Computed values

## Sc4Ta4SiC6 (P2/m)
r²SCAN results
mean atomic volume: 13.8 Å3/atom

## Co2 Cs1 Na1 P4 S4 Zr6 (No. 166)
r²SCAN results
mean atomic volume: 19.5 Å3/atom

## As2 Cs6 Se7 (No. 4)
HSE06+D3 results
mean atomic volume: 38.1 Å3/atom

## H1 In2 K5 Li1 N1 S5 (No. 2)
r2SCAN+rVV10 results
mean atomic volume: 24.9 Å3/atom

## Al2 Mg1 Mo3 O11 Pb1 (No. 186)
r²SCAN results
mean atomic volume: 11.0 Å3/atom

## Ca1 La1 P1 Te1 (No. 160)
HSE06+D3 results
mean atomic volume: 28.3 Å3/atom

## Ga2 Hf2 Mg1 Se8 (No. 164)
r2SCAN+rVV10 results
mean atomic volume: 24.7 Å3/atom

## Ba4Ag2O (P21/m)
r²SCAN results
mean atomic volume: 39.8 Å3/atom

## Ag1 Al1 O4 Zn2 (No. 31)
r²SCAN results
mean atomic volume: 12.2 Å3/atom

## Ag1 P2 Rb5 (No. 166)
r²SCAN results
mean atomic volume: 34.2 Å3/atom

## Ag7 Se6 Sr2 (No. 162)
r²SCAN results
mean atomic volume: 23.8 Å3/atom

## Cd1 N14 P8 (No. 64)
r2SCAN+rVV10 results
mean atomic volume: 10.9 Å3/atom

## Al1 Cu1 Mo2 O8 (No. 2)
r²SCAN results
mean atomic volume: 19.9 Å3/atom

## NaMo8In (P4/nmm)
r2SCAN+rVV10 results
mean atomic volume: 17.5 Å3/atom

## Au1 Ba24 In15 P32 (No. 1)
HSEsol results
mean atomic volume: 29.2 Å3/atom

## Ni1 P1 Se1 (No. 60)
r²SCAN results
mean atomic volume: 17.8 Å3/atom